## Ti2CoPd [P4/mmm]
EAM (force field) results
mean atomic volume: 15.4 Å³ per atom

## CuFeHf2(1 1 0) surface [P4/mmm], thickness t = 4.4 Å
DFT (r2SCAN) results
WF: 4.04 eV

## Mg2TiZr(1 1 0) surface [P4mm], thickness t = 8.4 Å
EAM (force field) results
γ_surf: 1.02 J/m²

## Si3Ta5 [Fmmm]
optB86b-vdW results
mean density of states in a window of roughly ±0.4 eV centred on EF: 0.373 states/eV per atom

## BiGd2O2 [Fmmm]
vdW-DF2 results
magnetic moment: 2.79 μB/atom

## MgZrAu6 [C2/m], Hf substituting for Zr, 1 in 4
DFT (LDA) results
mean density of states in a window of roughly ±0.4 eV centred on EF: 0.358 states/eV per atom

## CoAgAl5 [Cm]
DFT (PBEsol) results
magnetic moment: 0.08 μB/atom

## PbSe2(1 1 0) surface [Pa-3], thickness t = 5.1 Å
HSE12 results
E_vac − E_VBM: 5.25 eV

## Cu2F8Zr(1 0 1) surface [I422], thickness t = 9.4 Å
HISS results
E_vac − E_VBM: 11.47 eV

## AgBi2O6Pt [R3]
hybrid DFT (HSE06) results
remark: doubtful: the average over energy may be far from the value at the Fermi level itself, and can even change the other way
mean density of states in a window of roughly ±0.4 eV centred on EF: 0.232 states/eV per atom

## MoNbS2Se2 [Pmm2], O_i[0], cell size N_atoms = 24
DFT (r2SCAN) results
mean density of states in a window of roughly ±0.4 eV centred on EF: 0.411 states/eV per atom

## Mg5La2Sc [I4/mmm], (100) surface, 7.5 Å film
DFT (PBEsol) results
calculated band-gap energy: 0.00 eV

## CsTiSeS2 [P-1]
HSEsol results
calculated Eg^dir: 1.792 eV

## Ca2Ir2Ni(1 0 0) surface [Immm], thickness t = 4.3 Å
DFT (LDA) results
WF: 2.86 eV

## AlCu4InS6 [Cm]
DFT (PBEsol) results
mean atomic volume: 18.5 Å³ per atom

## AsIr4Sb3Te4 [P1]
MACE-MPA-0 (machine-learned potential) results
incompressibility: 126 GPa

## Mo2Nb3W, (010)-oriented slab, ~8 Å slab cut parallel to {100} of the tetragonal parent structure, with Cu occupying the outermost Mo sites
DFT (r2SCAN) results
WF: 3.71 eV

## CdSe3Zn2 [P3m1], Ga_Zn (site 1 of 2), 1 out of 8
DFT (r2SCAN) results
a-axis lattice constant: 4.140 Å
lattice constant c: 10.19 Å
average bond length at the dopant site (4 nearest neighbors): 2.556 Å
per-atom volume change ΔV/V0: 1.859 %

## In2Ga5Sb7 [I-4m2], Hg substituting for Ga (site 2 of 3), 1 in 10
hybrid DFT (HSE06) results
calculated energy of the lowest unoccupied state relative to the highest occupied state: 0.000 eV

## Na2O2Sr(11-20) surface [P-3m1], thickness t = 11.2 Å
WC results
calculated Eg^dir: 2.060 eV

## MgPd4Sc2Sn [R-3m]
PET-MAD-S 1.6 (machine-learned potential) results
lowest optical-branch frequency at the BZ center (negative for an imaginary mode): 56.70 cm-1

## Al10Co2NiTi [I4/mmm]
DFT (PBEsol) results
mean density of states in a window of roughly ±0.4 eV centred on EF: 0.427 states/eV per atom

## Ge3Si2 [I-4m2]
hybrid DFT (HSE06) results
calculated largest energy gap near the Fermi level: 1.000 eV
calculated energy of the lowest unoccupied state relative to the highest occupied state: 1.000 eV
expt.: Si0.4Ge0.6 (alloy, amorphous): optical gap 1.41 eV (film, hydrogenated alloy)

## BiSe6Sn5 [C2/m]
DFT (r2SCAN) results
mean atomic volume: 27.5 Å³ per atom

## FePt3 [P4/mmm], Co substituting for Pt (site 2 of 2), 1 in 24
PBEsol+DMFT results
max. long-lived d moment (PM state): 2.904 μ_B
largest instantaneous d-electron local moment: 3.044 μ_B

## Ag2S2ScSe4Sr2Y [C2/m]
DFT (LDA) results
calculated band-gap energy: 1.10 eV

## Ag2Al3 [C2/m]
mBEEF results
calculated band-gap energy: 0.00 eV

## AlPd5Zn4(1 1 0) surface [P4/mmm], thickness t = 8.8 Å
HSE12s results
calculated band-gap energy: 0.00 eV

## BaCu3O4 [Cmmm], Te substituting for Cu (site 2 of 2), 1 in 12
r2SCAN+D3(BJ) results
remark: doubtful: the moment doesn't fit the electron count, so bands are partly filled on this k-mesh
M_tot per cell: 4.129 μ_B
maximum atom-resolved spin moment: 0.581 μ_B

## MnFe2Ga [Immm], (010) surface, 4.0 Å film
HISS results
WF: 4.30 eV

## MgO4Ru(0 0 1) surface [P2_1/c], thickness t = 7.5 Å
WC results
remark: doubtful: it includes the strain energy of another functional's geometry
γ_surf: 1.26 J/m²

## CoHfPt2 [P4/mmm]
PET-OMat-S (machine-learned potential) results
enthalpy of formation: -0.84 eV atom⁻¹